DFT results

Compound, Case, Theory, Remark, Silicon–silicon distance in the transition structure (bond being broken) [angstrom], Magnitude of the imaginary frequency at the transition state in the rigid-slab approximation [1/cm], net Bader charge of the adsorbate at the transition state [e], ZPVE correction to the forward barrier height [eV]
reaction Si3H8* → SiH3SiH2* + SiH3* on Si-terminated C54-TiSi2(111) precovered with 1.7 C6H6 per nm², A = 1.82 nm², rev-vdW-DF2, -, 3.27, 118, -0.75, -0.08
the reaction Si3H8* → SiH3SiH2* + SiH3* on Si-terminated CoSi2(111) precovered with 2.7 Me-amd per nm², "1.49 nm² cell, Me-amd: N,N'-dimethylacetamidinate", rev-vdW-DF2, "the layer has a lower arrangement that the search missed; the barrier may be too high, as the path starts above the reactants' lowest state; the layer rearranges into a higher form than its reference, and a lower one may exist", 2.64, 94, -0.50, -0.06